{"compound": "T′-neodymium cuprate", "system": "after r2SCAN+U structural relaxation", "method": "mBJ", "remark": "4f levels left out", "calculated minimum direct band gap [eV]": 2.74}
{"compound": "anti-CdCl2-type diyttrium carbide", "method": "r2SCAN0", "calculated minimum direct band gap [eV]": 0.84}
{"compound": "Dy2O3", "space_group": "Ia-3", "expt.": "band gap 5.0 eV", "method": "LAK", "remark": "4f levels left out", "calculated minimum direct band gap [eV]": 4.47}
{"compound": "CdSb", "space_group": "Pbca", "system": "on the r2SCAN+rVV10 structure", "method": "G0W0@r2SCAN, plus r2SCAN's shift by spin-orbit coupling", "calculated minimum direct band gap [eV]": 0.71}